r2SCAN+rVV10 predicts that rhombohedral Ba3P2S8 (space group No. 166) has an average Bader volume per Ba atom of 26.5 Å3, an average Bader volume per P atom of 9.5 Å3 and an average Bader volume per S atom of 28.4 Å3.
r2SCAN predicts that monoclinic CuGeF6 (space group No. 14) has a C11 of 80.8 GPa, a C12 of 19.9 GPa, a C13 of 36.2 GPa, a C22 of 83.5 GPa, a C23 of 34.5 GPa and a C33 of 129 GPa.